SrMg2Ag4Zn [R-3m] / r2SCAN / ⟨q_Bader⟩(Sr) 1.39 e / ⟨q_Bader⟩(Mg) 1.46 e / ⟨q_Bader⟩(Ag) -1.11 e / ⟨q_Bader⟩(Zn) 0.12 e
BaMgTe2 [#62] / r²SCAN+rVV10 / ⟨q_Bader⟩(Ba) 1.42 e / ⟨q_Bader⟩(Mg) 1.62 e / ⟨q_Bader⟩(Te) -1.52 e
SnBi3 [#59] / r²SCAN+rVV10 / ⟨q_Bader⟩(Sn) 0.13 e / ⟨q_Bader⟩(Bi) -0.04 e
Y6IrTe5 [#12] / r²SCAN+rVV10 / ⟨q_Bader⟩(Y) 1.70 e / ⟨q_Bader⟩(Ir) -3.11 e / ⟨q_Bader⟩(Te) -1.42 e